Computed values

Mg6TeS5 (P31m) by TPSS (remark: doubtful: it includes the strain energy of another functional's geometry) => formation energy -1.4 eV/atom